Simulation summary

Q: What does r²SCAN give for RhCu2Al4 (space group Cmmm) (-2% biaxial strain in the (001) plane)?
A: The density of states within about 0.2 eV of the Fermi level is 0.233 states/eV per atom and the mean in-plane stress, positive in tension is -6.170 GPa.

Task: estimate the LDA result for MnFeSe3 (space group P21/m).
Answer: density of states within about 0.2 eV of the Fermi level 0.961 states/eV per atom, spin polarisation near the Fermi level -33.81 % and largest spin moment on one atom 2.329 μB